| Formula | Symmetry | Case | Theory | ωp,intra [eV] |
|---|---|---|---|---|
| Mg3Cu2Sn3 | P3m1 | - | r2SCAN, from the optical spectrum | 5.57 |
| Cu3S2 | P-421m | wavelength: 633, thickness: 200 | r2SCAN, from the optical spectrum | 1.90 |
| CLu2Sn MAX phase | - | wavelength: 633, thickness: 10 | PBEsol, from the optical spectrum | 4.56 |
| NbPt | P4/mmm | - | r2SCAN, from the optical spectrum | 6.66 |